Simulation summary

r2SCAN meta-GGA predicts that a Ga atom (bonded to 5 O; 2.96 Å from the defect) at an O vacancy holding two H (charge 0; as two H on metals; the missing O was bonded to 2 In, 1 Ga and 1 Zn; nearest metals Zn at 2.1 Å, In at 2.2 Å, Ga at 2.3 Å, In at 2.4 Å and In at 3.3 Å) in non-crystalline In–Ga–Zn oxide with [In]:[Ga]:[Zn] = 1:2:1 (remark: such values missed their lab check; a learned potential made the glass; the sign means little, as η is near 1) has a ⁷¹Ga C_Q of 14.1 MHz and an EFG asymmetry parameter η of 0.95. rev-vdW-DF2 gives the Cl-precovered (4.8 atoms/nm²) Si termination of tetragonal WSi2(112) with one F adatom added (1.24 nm² cell) (remark: this method missed its lab check on clean surfaces; the surface itself rearranges; the layer rearranges into a higher form than its reference, and a lower one may exist) an adsorption energy, with more negative values meaning stronger binding of -4.93 eV and a ΔΔE_ads vs. clean surface (positive = weaker binding) of 0.72 eV. optB86b-vdW on r2SCAN geometries gives vacancy-mediated migration of rhodium in AlTa2C (P63/mmc) (on Al's site, paired with a vacancy of Al) (remark: not checked against measurements; activation energies built on it missed their lab check) a barrier to migration parallel to the (001) plane of 0.75 eV and a highest saddle-point energy for solute jumps, relative to the most stable solute–vacancy pair of 0.75 eV. harmonic transition-state theory on RPBE//rev-vdW-DF2 predicts that the reaction Co(acac)3* → Co(CH3C(O)CHC(CH2)O)(acac)2* + H* on Co/Si-terminated CoSi(100) precovered with 5.1 Cl per nm² (1.56 nm² cell, acac: acetylacetonate) (remark: may be too fast, as any rise to the separated fragments isn't counted) has a log₁₀ of the reaction probability per gas-surface collision at 300 °C, without blocking by the layer of -57.8.